{"formula": "AlO4V", "sg": "P-42_1m", "xc": "PBEsol", "unit cell dimension a [Å]": 4.526, "unit-cell parameter c [Å]": 5.611, "mass per unit volume [g/cm3]": 4.100, "⟨dNN⟩ [Å]": 1.804, "shortest center-to-vertex distance in the Al coordination polyhedron [Å]": 1.806, "longest center-to-vertex distance in the Al coordination polyhedron [Å]": 1.806}
{"formula": "F4MnNi", "sg": "Cmmm", "case": "(001) biaxial strain, ε = +2%", "xc": "revPBE", "remark": "doubtful: it includes the strain energy of another functional's geometry", "strain energy Es [meV/atom]": -10.44}
{"formula": "BaCu3O4", "sg": "Cmmm", "case": "(001) biaxial strain, ε = +1%", "xc": "LDA", "longest center-to-vertex distance in the O coordination polyhedron [Å]": 1.947, "(001) out-of-plane strain [%]": -1.206}
{"formula": "ordered SrHf0.5Zr0.5O3", "sg": "P4/mmm", "xc": "HSE06@PBE", "theoretical energy band gap [eV]": 5.39}
{"formula": "cubic CaTiO3", "sg": "Pm-3m", "xc": "PBEsol", "bulk modulus B0 [GPa]": 189, "measured": "CaTiO3 (Pnma): bulk modulus = 176 GPa"}
{"formula": "AlP2Sc", "sg": "P4/mmm", "xc": "PBE", "theoretical energy band gap [eV]": 0.00}
{"formula": "GaB5N5P", "sg": "P3m1", "case": "+2.4% biaxial strain in the (0001) plane", "xc": "GFN1-xTB (tight binding)", "remark": "doubtful: it relaxed to a cell whose proportions differ from the given one's by over 8%", "density of electronic states g(E) within roughly 0.4 eV on either side of the Fermi level [states/eV per atom]": 0.100, "strain energy Es [meV/atom]": 1.439, "mean in-plane stress σ∥ (positive = tensile) [GPa]": 4.095}
{"formula": "CoO", "sg": "R-3m", "xc": "LDA", "total magnetic moment per atom [μB per atom]": 0.00}